First-principles data

TaZrHfSe₆ in Cm (fixed HfZrTaS₆ cell) was studied in rVV10, where its density of states within about 0.2 eV of the Fermi level equals 0.329 states/eV per atom, its shear modulus (Hill average) equals 43.41 GPa, its Young's modulus (Hill average) equals 109.7 GPa and its Poisson's ratio (Hill average) equals 0.264.
CoRh₃ in Pm-3m (-0.75% uniaxial strain parallel to [110]) was studied in SevenNet-l3i5 (machine-learned potential), where its volume equals 13.3 Å³ per atom.
Within r2SCAN+rVV10, Ni₆PtPd₃ in Cm (Cm-type order, 41% pairs of dissimilar atoms) (remark: doubtful: it includes the strain energy of another functional's geometry) is found to have an energy relative to the Pm order with 54% unlike pairs of -15.79 meV/atom.
GaNi₇ in I4/mmm was studied in DFT (PBEsol), where its lowest optical phonon at the zone centre (negative if imaginary) equals 149.1 cm⁻¹.
Within DFT (PBEsol), scheelite NbGdO₄ (under biaxial strain of +1.2% in the (001) plane) is found to have a largest spin moment on one atom of 6.785 μB, an energy relative to the unstrained cell of 3.140 meV/atom and a mean in-plane stress, positive in tension of 3.595 GPa.
Within vdW-DF-cx, Al₂ScIn₂N₅ in I-4m2 is found to have a calculated band gap of 1.22 eV.
Within vdW-DF3-opt1, Ta₂PdO₆ in P4₂/mnm is found to have a volume of 12.0 Å³ per atom.
HfZrTi2As2 in I4mm was studied in r2SCAN meta-GGA, where its lattice constant a equals 3.768 Å, its lattice constant c equals 14.77 Å, its density equals 8.164 g/cm³ and its mean distance to the nearest neighbour equals 2.705 Å.
TaNi₂YO₆ in R3 was studied in DFT (PBEsol), where its shear modulus (Hill average) equals 59.83 GPa, its Young's modulus (Hill average) equals 160.1 GPa, its elastic constant C11 equals 252.3 GPa, its elastic constant C12 equals 138.7 GPa and its elastic constant C13 equals 123.1 GPa.
When BiOBr (P4/nmm) is measured, the band gap is 2.75 eV (indirect). Within HSE06+D3, tetragonal BiOBr in P4/nmm is found to have a calculated band gap of 3.19 eV.
Ga2AlPSe3 in Cm was studied in PET-MAD-S 1.6 (machine-learned potential), where its bulk modulus equals 46 GPa.
PbTl₂Br₄ in C2/m was studied in PBE0, where its calculated smallest direct gap equals 3.567 eV.
AsSbSTe₂ in Imm2 was studied in SevenNet-l3i5 (machine-learned potential), where its formation energy equals 0.07 eV per atom.
InAgSe₂ in P4₂/m (+0.5% uniaxial strain parallel to [100]) was studied in vdW-DF2, where its hole mass (harmonic mean over directions) equals 1.323 m_e.
Within r2SCAN meta-GGA, Hf4MoCN4 in I4mm is found to have a formation energy of -1.52 eV per atom.
Within rSCAN, TiHfCa₂O₆ in P4/mbm (remark: doubtful: it includes the strain energy of another functional's geometry) is found to have a formation energy of -3.57 eV per atom.
Within revTPSS, Ba₃SiO in Pm-3m (fixed Sr₃SiO cell) is found to have a density of states within about 0.2 eV of the Fermi level of 0.252 states/eV per atom.
Within optPBE-vdW, C₁₈H₁₀F₃NO₆S₄ in P-1 (at 2 GPa) (remark: doubtful) is found to have a hole mass (harmonic mean over directions) of 3.973 m_e.
CdAg₂GeTe₄ in I-42m (-1.5% uniaxial strain parallel to [100]) was studied in r2SCAN meta-GGA, where its volume equals 32.1 Å³ per atom.
Sn₄CoNi in I422 was studied in r2SCAN meta-GGA, where its volume equals 18.3 Å³ per atom.
Within DFT (PBEsol), ordered Cd₀.₈Mg₀.₂Se in I-4 is found to have a hole mass (harmonic mean over directions) of 0.222 m_e.
Within r2SCAN-L, Pd₃AgNb₆ in Amm2 is found to have a density of states within about 0.2 eV of the Fermi level of 0.767 states/eV per atom.
Au₅Hf in Cmmm was studied in r2SCAN meta-GGA, where its formation energy equals -0.27 eV per atom.
Within HSE06+D3, IF₅ in Cmc2₁ (at 3 GPa) is found to have a longest distance from I to its first shell of neighbours of 1.925 Å and a change in volume of -15.42 %.
Within DFT-LDA, C5OsSe5 in C2/c is found to have an electron effective mass of 1.91 electron masses.
Within PET-OMAD-S+D3(BJ) (machine-learned potential), SrPbMgH6 in P3m1 (+1.2% shear strain between [0001] and [1-100]) is found to have an energy relative to the unstrained cell of 0.152 meV/atom and a shear stress of 0.373 GPa.
Within DFT (PBEsol), Al₂Co₈MoW in P3m1 (remark: without LO-TO splitting) is found to have a highest zone-center phonon of 423 cm⁻¹.
Within PET-MAD-S 1.6+D3(BJ) (machine-learned potential), BaAt2 in P-3m1 is found to have a formation energy of -1.86 eV per atom.
Within SevenNet-0 (machine-learned potential), FeB-type MnB in Pnma (under biaxial strain of +1.5% in the (010) plane) is found to have an energy relative to the unstrained cell of 3.332 meV/atom and a mean in-plane stress, positive in tension of 4.262 GPa.
AuZn5 in P4/mmm was studied in HSE06 hybrid DFT, where its density of states within about 0.2 eV of the Fermi level equals 0.264 states/eV per atom.
Within DFT (PBEsol), Sc4RuPd2Zn in R-3m is found to have a bulk modulus of 118 GPa.
Pt₃SnTe₈ in P-3m1 was studied in SG4, where its density of states within about 0.4 eV of the Fermi level equals 0.407 states/eV per atom.